Calculated properties

formula; space group; case; theory; remark; result
ScGeBiTe4; R3m; -; LDA; -; "directional harmonic mean hole mass ⟨1/m_h*⟩⁻¹ 0.192 m0; Voigt–Reuss–Hill shear modulus 27.09 GPa; VRH-averaged elastic modulus E 67.35 GPa; elastic constant C11 84.92 GPa; elastic constant C12 23.06 GPa"
ordered WS0.5Se1.5; P2_1/m; -; GLLB-SC; -; directional harmonic mean hole mass ⟨1/m_h*⟩⁻¹ 0.818 m0
MoSeTe; P6_3mc; -; GLLB-SC; -; directional harmonic mean hole mass ⟨1/m_h*⟩⁻¹ 1.156 m0
GaScAl2O6; R3; -; RPBE; -; directional harmonic mean hole mass ⟨1/m_h*⟩⁻¹ 1.696 m0
ordered MoS0.75TeSe0.25; Pm; -; LDA; -; "directional harmonic mean hole mass ⟨1/m_h*⟩⁻¹ 1.596 m0; excess enthalpy over a mechanical mixture of Pm Mo4S3Te5 and Pm Mo4S3Se5 12.05 meV/atom"
InTeI; P2_1/c; freestanding sheet, N = 2 layers; PBE+D3(BJ); -; directional harmonic mean hole mass ⟨1/m_h*⟩⁻¹ 0.551 m0
Y2ScIn3N6; Pm; -; r²SCAN; -; "directional harmonic mean hole mass ⟨1/m_h*⟩⁻¹ 0.669 m0; excess enthalpy over a mechanical mixture of Cmcm YSc2N3 and Cmcm YIn2N3 11.98 meV/atom"
ZrAl2O5; Cmcm; -; PBE; -; directional harmonic mean hole mass ⟨1/m_h*⟩⁻¹ 1.156 m0
ordered Cd0.25Zn0.75S0.5Se0.5; P3m1; -; r²SCAN; -; directional harmonic mean hole mass ⟨1/m_h*⟩⁻¹ 0.424 m0
MnCdCl4; C2/m; -; LDA+U; doubtful; directional harmonic mean hole mass ⟨1/m_h*⟩⁻¹ 1.323 m0
cubic barium titanate; -; -; r²SCAN; doubtful; directional harmonic mean hole mass ⟨1/m_h*⟩⁻¹ 1.190 m0
Mo2WS4Se2; Cm; freestanding sheet, thickness 1 layer; PBE+D3(BJ); -; directional harmonic mean hole mass ⟨1/m_h*⟩⁻¹ 0.555 m0
ordered CdS0.4Se0.4Te0.2; I-4m2; -; PBEsol; doubtful; directional harmonic mean hole mass ⟨1/m_h*⟩⁻¹ 0.159 m0
LaLuAl2O6; R3; -; rSCAN; doubtful; directional harmonic mean hole mass ⟨1/m_h*⟩⁻¹ 1.700 m0
Ga4Al2P3As3; P1; -; PBEsol; -; "directional harmonic mean hole mass ⟨1/m_h*⟩⁻¹ 0.189 m0; Voigt–Reuss–Hill shear modulus 45.86 GPa; VRH-averaged elastic modulus E 115.0 GPa; highest zone-center phonon frequency of the computed cell 417.6 cm^-1; Poisson's ratio (Hill) 0.253; H_V (empirical estimate) 6.925 GPa"
Al2Bi2Cu2S3Cl8; P6_3/m; -; vdW-DF-C09; -; directional harmonic mean hole mass ⟨1/m_h*⟩⁻¹ 0.466 m0
BiSbSeTe2; Pm; sheet, 1 layer; r²SCAN; -; directional harmonic mean hole mass ⟨1/m_h*⟩⁻¹ 0.466 m0
ScInGaAlSe6; R3; -; PBEsol; -; "directional harmonic mean hole mass ⟨1/m_h*⟩⁻¹ 0.799 m0; excess enthalpy over a mechanical mixture of R3 In2GaAlSe6 and R3 Sc2GaAlSe6 -0.894 meV/atom"
Zr4YLa3O14; R-3m; -; PW91; doubtful; directional harmonic mean hole mass ⟨1/m_h*⟩⁻¹ 0.856 m0
Bi2Te3; R-3m; sheet, 2 layers; PBE+D3(BJ); -; directional harmonic mean hole mass ⟨1/m_h*⟩⁻¹ 0.276 m0
ordered CdTe0.75Se0.25; P-43m; -; PBEsol; -; directional harmonic mean hole mass ⟨1/m_h*⟩⁻¹ 0.126 m0
ordered Ba1.5Sr0.5AlNbO6; I4mm; -; r²SCAN; doubtful; directional harmonic mean hole mass ⟨1/m_h*⟩⁻¹ 1.501 m0
MnK6Cl8; Fm-3m; -; r²SCAN; doubtful; directional harmonic mean hole mass ⟨1/m_h*⟩⁻¹ 7.098 m0
ordered Al0.75Ga0.25Te0.25Se0.75; Cm; -; LDA; -; directional harmonic mean hole mass ⟨1/m_h*⟩⁻¹ 0.321 m0